| Compound | Space group | System | Functional | Result |
|---|---|---|---|---|
| Sc2Se3 | P3112 | - | the learned potential PET-MAD, at its own relaxed structure and not DFT's | V0 (MLIP-relaxed structure) 24.11 Å³/atom; formation energy from a machine learning potential at its own optimized geometries -1.939 eV atom⁻¹; energy relative to competing phases from a machine-learning potential at its own optimized geometries 40 meV per atom |
| BaCO3 | Pmmn | (100) surface | r2SCAN | ionization potential (IP) 4.66 eV |